DFT results

Sr2NiH5 [I4mm, tetragonal] by r2SCAN => energy above hull (E_hull) 18 meV per atom, cohesive energy of the solid 3.02 eV per atom, density ρ 3.85 g/cm³
V2Rh5Ga [Pbam, orthorhombic] by r2SCAN => V 3d orbital occupancy per atom 3.7, occupied V 3d band center relative to the Fermi level -2.64 eV, Rh 4d orbital occupancy per atom 8.3, occupied Rh 4d band center relative to the Fermi level -3.20 eV, Ga 4s orbital occupancy per atom 1.1, occupied Ga 4s band center relative to the Fermi level -7.78 eV